[PBEsol] orthorhombic perovskite RbNbO3: polycrystalline shear modulus in the Voigt-Reuss-Hill approximation = 51.54 GPa, VRH Young's modulus = 133.2 GPa, ν (Hill average) = 0.292, longitudinal sound velocity vl (polycrystalline) = 5.599 km/s, S-wave velocity of the polycrystalline material = 3.035 km/s
[MACE-MPA-0 (machine-learned potential)] cubic MgNiO2 (#227) (remark: without LO-TO splitting): highest-frequency Γ mode without LO–TO splitting = 516 cm⁻¹
[PBE] tetragonal K2AuFeH6 (#123): density of states within about 0.2 eV of the Fermi energy = 0.510 states/eV per atom, near-EF spin polarization = -80.28 %
[PBEsol] zinc-blende GaAs (F-43m), +4.5% shear strain between [110] and [001]: calculated Eg = 0.25 eV [experiment: unstrained GaAs (sphalerite, F-43m): band gap 1.43 eV (at Γ)]
[PBE] monoclinic Ti2PtPdSi4 (#6), at p = 2.5 GPa: density of states within about 0.2 eV of the Fermi energy = 0.433 states/eV per atom
[PBEsol] SnSi7 (R3), -4.5% biaxial strain in the (11-20) plane: energy difference ΔE with respect to the unstrained lattice = 46.44 meV/atom, mean in-plane stress σ∥ (positive = tensile) = -8.332 GPa
[LDA] orthorhombic La2ScTa (#25), lattice fixed to that of La2ScV: average band velocity magnitude at EF = 2.303 10⁵ m/s
[PET-OMat-S (machine-learned potential)] hexagonal CoRu2Cu (#187): volume per atom = 12.7 Å3/atom
[MACE-MPA-0+D3(BJ) (machine-learned potential)] rhombohedral NaTaSe3 (#161): volume per atom = 23.6 Å3/atom
[PBE] TlPbI2Br (P4/mmm): volume per atom = 47.8 Å3/atom
[r²SCAN] monoclinic ordered In0.75Al0.25N (#6), -2% axial strain in the [100] direction: calculated smallest direct gap = 0.843 eV
[PET-MAD-S 1.6 (machine-learned potential)] rhombohedral ordered In0.4Ga0.4Al0.2As (#160), +3% equibiaxial strain in (0001): energy difference ΔE with respect to the unstrained lattice = 17.25 meV/atom, mean in-plane stress σ∥ (positive = tensile) = 3.591 GPa